Simulation summary

r2SCAN gives Al5S21Y9 (R3) an energy offset between the first and second valence bands of 0.00 eV.
r2SCAN+rVV10 predicts that Br3H2IY2 (P3m1) has an energy offset between the first and second valence bands of 0.00 eV.
r2SCAN predicts that primitive-mixed CuAu copper zinc tin sulfide has an energy offset between the first and second valence bands of 0.00 eV.
r2SCAN+rVV10 predicts that Se4SiSmTl (P2_1/m) has an energy offset between the first and second valence bands of 0.19 eV.
r2SCAN gives Rb2TbGaSi4O12 (C2/c) an energy offset between the first and second valence bands of 0.00 eV.
r2SCAN gives CaMgPuO6 (P-31c) an energy offset between the first and second valence bands of 0.06 eV.
r2SCAN+rVV10 gives Bi2CaCdK2 (Ibam) an energy offset between the first and second valence bands of 0.03 eV.
r2SCAN gives CeN3Nb (P2_1/m) an energy offset between the first and second valence bands of 0.28 eV.
r2SCAN+rVV10 gives Bi2Se4Sn (R-3m) an energy offset between the first and second valence bands of 0.50 eV.
r2SCAN predicts that cubic F6InKRb2 has an energy offset between the first and second valence bands of 0.00 eV.
r2SCAN predicts that F13Hf2K5 (C2/m) has an energy offset between the first and second valence bands of 0.00 eV.
r2SCAN gives MgSe3Th (Cmcm) an energy offset between the first and second valence bands of 0.53 eV.
r2SCAN gives ZrO2 (Pnma) an energy offset between the first and second valence bands of 0.25 eV.
r2SCAN+rVV10 predicts that AuGaSe2 (I-42m) has an energy offset between the first and second valence bands of 0.00 eV.
r2SCAN+rVV10 predicts that C11H12BrClN2O2 (P-1) has an energy offset between the first and second valence bands of 0.16 eV.
r2SCAN predicts that CuO12P3Th2 (C2/c) has an energy offset between the first and second valence bands of 0.26 eV.